Computed values

B2 TaRu, under an applied pressure of 3 GPa by AM05+SOC → density of states within about 0.2 eV of the Fermi level 1.500 states/eV per atom, mean Fermi velocity 3.430 10⁵ m/s
GaB2N2As in Fmm2, constrained to the AlB2N2As lattice by r²SCAN+rVV10 (remark: doubtful) → hole mass (harmonic mean over directions) 0.828 m_e
Sc4RuCo in P4/mmm, biaxially strained by +0.5% in the (001) plane by DFT (r2SCAN) → density of states within about 0.2 eV of the Fermi level 0.388 states/eV per atom, spin polarisation near the Fermi level 56.48 %, largest spin moment on one atom 1.326 μB
Ag2ZnIn2S5 in Cm by evGW0@r²SCAN → computed smallest direct gap 1.276 eV
CaWMnP2 in I-4m2, +2% [100] uniaxial strain, lateral dimensions fixed by MVS → computed band gap 0.0 eV
NbNi8 in I4/mmm by BEEF-vdW → density of states within about 0.2 eV of the Fermi level 1.228 states/eV per atom, spin polarisation near the Fermi level -26.37 %, largest spin moment on one atom 0.157 μB
LiCrS2 in C2/m by LDA (VWN) → net moment 0.0 μB per atom
ZrIr2Si2 in I4/mmm by DFT (r2SCAN) → elastic constant C33 410.1 GPa, elastic constant C44 90.10 GPa, Poisson's ratio (Hill average) 0.285, longitudinal speed of sound in a polycrystal 5.784 km/s, transverse speed of sound in a polycrystal 3.173 km/s, elastic Debye temperature 422.2 K
Hf2Ti3CN4 in I4mm, -1% biaxial strain in the (110) plane by DFT (PBEsol) → density of states within about 0.2 eV of the Fermi level 0.348 states/eV per atom, energy relative to the unstrained cell 4.629 meV/atom, mean in-plane stress, positive in tension -6.916 GPa
InSeBr in P3m1 by rev-vdW-DF2 → energy of formation -0.8 eV per atom
In3Ag2Co2Sb3 in P3m1, under an applied pressure of 8 GPa by PBEsol+DMFT → largest lasting moment of a d shell in the paramagnet 0.138 μB, largest instantaneous moment of a d shell 1.329 μB, mass enhancement of the quasiparticles 1.188
Sr2Pt in R-3m by SevenNet-l3i5 (machine-learned potential) → lowest optical phonon at the zone centre (negative if imaginary) 86.13 cm⁻¹